DFT results

wurtzite GaN, nearest-neighbor N_i–S_N pair by HSE06 hybrid DFT (remark: the host may rearrange around S_N–N_i(+2)) → μ_spin(q = +2) 0 Bohr magnetons
m-HfO2, nearest-neighbor S_O–N_O pair by HSE06 hybrid DFT (remark: N_O–S_O(+5) may not be converged; a level of N_O–S_O may be missing) → μ_spin(q = +5) 0 Bohr magnetons